Calculations on the (10-10) surface of Mo2PtC (space group P-3m1) (5.0 Å film) with r2SCAN+SOC (remark: doubtful) yield a DOS near EF (about ±0.2 eV) of 0.723 states/eV per atom.

Calculations on CuAg2Sn3Sb3 (space group R3) with HSE yield a theoretical bandgap energy of 0.00 eV.

Calculations on a P atom occupying a Te lattice site (P_{Te}) (next to 6 Sn) in PbSnSeTe (space group R-3m) (site fraction 1/8) with HSE (remark: doubtful: the cells may differ in a second way, such as a distortion that only some of them made, so their differences needn't come from the stated change) yield a theoretical maximum bandgap in the neighbourhood of the Fermi energy of 0.255 eV.

Calculations on the (1 1 0) surface plane of TaNb2Mo3 (space group P4/mmm) (6.8 Å slab) with r2SCAN+SOC yield a DOS near EF (about ±0.2 eV) of 1.061 states/eV per atom.